First-principles data

Compound & Symmetry & Case & Functional & Remark & Result \\
\hline
CaIrSn & P4/nmm & +3% biaxial strain in the (001) plane & WC & - & density of electronic states g(E) within roughly 0.2 eV on either side of the Fermi level 0.639 states/eV per atom \\
delafossite PdCoO₂ & - & - & PBEsol & - & density of electronic states g(E) within roughly 0.2 eV on either side of the Fermi level 0.189 states/eV per atom; ⟨v_F⟩ 4.493 10⁵ m/s \\
Pd₄Au₃Al & I4/mmm & - & LDA & - & density of electronic states g(E) within roughly 0.2 eV on either side of the Fermi level 0.206 states/eV per atom \\
Rh2Sn3Pb & Fmm2 & at 12 GPa & WC & - & density of electronic states g(E) within roughly 0.2 eV on either side of the Fermi level 0.376 states/eV per atom \\
Ag₄CaAs₂ & R-3m & - & r2SCAN+D3(BJ) & - & density of electronic states g(E) within roughly 0.2 eV on either side of the Fermi level 0.094 states/eV per atom \\
GdSc₄ & I4/mmm & - & PBEsol+U & not the ground state & density of electronic states g(E) within roughly 0.2 eV on either side of the Fermi level 1.739 states/eV per atom; DOS spin polarization near E_F -2.23 %; largest local spin magnetic moment μ_spin 7.064 Bohr magnetons \\
Ti₃WNi₂ & P4/mmm & - & HSE06 & - & density of electronic states g(E) within roughly 0.2 eV on either side of the Fermi level 0.771 states/eV per atom \\
Y₃Ru₂Ni & P4/mmm & under biaxial strain of +2% in the (110) plane, other dimensions fixed & optB88-vdW & - & density of electronic states g(E) within roughly 0.2 eV on either side of the Fermi level 0.470 states/eV per atom \\
L12 Ni₃Si & - & +6.75% shear deformation between [110] and [001] & PBEsol & - & density of electronic states g(E) within roughly 0.2 eV on either side of the Fermi level 0.546 states/eV per atom; ⟨v_F⟩ 1.550 10⁵ m/s; energy relative to the unstrained structure 21.86 meV/atom; shear stress 10.02 GPa \\
Y3PdAg2 & P4/mmm & on the lattice of Y3PdZn2 & LDA & - & density of electronic states g(E) within roughly 0.2 eV on either side of the Fermi level 0.741 states/eV per atom \\
Hf₃Zr & P-6m2 & - & r2SCAN & - & density of electronic states g(E) within roughly 0.2 eV on either side of the Fermi level 0.705 states/eV per atom; ⟨v_F⟩ 3.908 10⁵ m/s; ħω_p (directional average) 3.978 eV; ω_p (basal plane) 4.116 eV; intraband plasma frequency ω_p (E ∥ c) 3.685 eV; orientation-averaged ρλ product 15.44 10⁻¹⁶ Ω m² \\
epsilon-Ag₃Sn & - & under biaxial strain of +2% in the (001) plane, other dimensions fixed & PBEsol & - & density of electronic states g(E) within roughly 0.2 eV on either side of the Fermi level 0.256 states/eV per atom; energy relative to the unstrained structure 9.387 meV/atom; average in-plane stress (tensile positive) 3.862 GPa \\
MgRuPdIn & F-43m & - & optB88-vdW & - & density of electronic states g(E) within roughly 0.2 eV on either side of the Fermi level 0.459 states/eV per atom; ⟨v_F⟩ 5.149 10⁵ m/s \\
YNiSi & P4/nmm & - & OFR2 & - & density of electronic states g(E) within roughly 0.2 eV on either side of the Fermi level 0.873 states/eV per atom \\
LaRu₂As₂ & I4/mmm & - & r2SCAN+SOC & - & density of electronic states g(E) within roughly 0.2 eV on either side of the Fermi level 0.487 states/eV per atom \\
TaWPt₆ & P-6m2 & - & r2SCAN & - & density of electronic states g(E) within roughly 0.2 eV on either side of the Fermi level 0.402 states/eV per atom \\
Zr₅Mo₂ & I4/mmm & - & LDA & - & density of electronic states g(E) within roughly 0.2 eV on either side of the Fermi level 1.567 states/eV per atom \\
NiAgSn8 & C222 & - & HSE06 & - & density of electronic states g(E) within roughly 0.2 eV on either side of the Fermi level 0.347 states/eV per atom \\
Ag5In & R32 & - & HSE06 & - & density of electronic states g(E) within roughly 0.2 eV on either side of the Fermi level 0.244 states/eV per atom \\
CdSiN₂ & R-3m & - & r2SCAN+rVV10 & - & density of electronic states g(E) within roughly 0.2 eV on either side of the Fermi level 0.168 states/eV per atom; ⟨v_F⟩ 2.257 10⁵ m/s \\
HfAl₅ & Cmmm & [001] axis strained by +2%, remaining dimensions unchanged & TPSS & - & density of electronic states g(E) within roughly 0.2 eV on either side of the Fermi level 0.546 states/eV per atom; energy relative to the unstrained structure 2.820 meV/atom; longitudinal stress in uniaxial tension (+) or compression (−) 2.815 GPa \\
W₄Ru & I4/mmm & - & HSE06 & - & density of electronic states g(E) within roughly 0.2 eV on either side of the Fermi level 0.919 states/eV per atom \\
Zr₂N & I4₁/amd & +1.5% biaxial strain parallel to (001) & r2SCAN & - & density of electronic states g(E) within roughly 0.2 eV on either side of the Fermi level 0.442 states/eV per atom; energy relative to the unstrained structure 8.126 meV/atom; average in-plane stress (tensile positive) 5.049 GPa \\
YLaPdCu & F-43m & at the lattice parameters of YScPdCu & r2SCAN+SOC & - & density of electronic states g(E) within roughly 0.2 eV on either side of the Fermi level 0.676 states/eV per atom \\